{"formula": "OH-terminated m-ZrO2(-111) (4.5 bridging OH nm⁻²)", "case": "surface Zr atom (bonded to 6 O, and to S of the adsorbate; 1.7 Å below the adsorbate-free surface's top heavy atom; one of 2 alike) beside the adsorbed product of the step OH* + EtSH → SEt* + H2O, adsorbate coverage of 0.75 per nm²", "xc": "r2SCAN ΔSCF on r2SCAN+rVV10 geometries", "remark": "its lab check passed, but had no case like this; its calibration, in a metal, may not carry over; the product may have lower forms; less sure for a transition metal in a compound", "BE(Zr 3d5/2) relative to E_vac of the surface prior to adsorption (single-line experimental calibration) [eV]": 185.99}